DFT results

Crystal; Symmetry; System; Method; Remark; V/N [A^3/atom]
TaRuCoAl; Pmmm; -; DFT-r2SCAN; -; 13.9
Na3NbS2Se2; Cmm2; -; DFT-PBEsol; -; 42.6
Ti₅Pd₂; I4/mmm; -; EAM (force field); doubtful: it relaxed to a cell whose proportions differ from the given one's by over 8%; 17.2
ordered Sn₀.₁Ge₀.₁Si₀.₈; Imm2; uniaxial [001] strain of +2%; PET-MAD-S 1.6 (machine-learned potential); -; 21.9
Ga₆AlP₆As; R3m; pressure: 4 GPa; DFT-PBEsol; -; 19.6
inverse Heusler Fe₂CoGe; -; uniaxial [001] strain of +1%; DFT-r2SCAN; -; 11.6
CaRhCoP₂; I4̄m2; pressure: 8 GPa; DFT-r2SCAN; -; 14.2
WRu; Imma; -; DFT-PBEsol; -; 14.8